Computed values

Compound & Space group & System & Theory & Remark & Result \\
\hline
monoclinic hafnia & #14 & tellurium substitutional on oxygen (TeO), on the O site with 4 Hf neighbours at a mean 2.20 Å, net spin 1 μB at charge +3 and 0 μB at charge +2, in a metastable form at charge +2 & DD-r²SCAN & it has rearranged away from the named sites; one charge is never the lowest (negative U); the host also self-traps holes; such barriers missed their lab check, and real ones can be far lower & classical thermal barrier for hole capture from the 1D configuration-coordinate model, starting charge state +2 0.78 eV; Marcus barrier for valence-band hole capture by the +2 charge state 0.43 eV \\
6-atom Au cluster on CH3-covered Si(111) with full coverage of one CH3 on each top-layer Si atom & - & lowest form found, unreacted with the surface & r²SCAN+rVV10 & this method missed its lab check; may include a change of the surface itself & energy released per atom when isolated adatoms aggregate into the cluster (positive if exothermic) 1.89 eV \\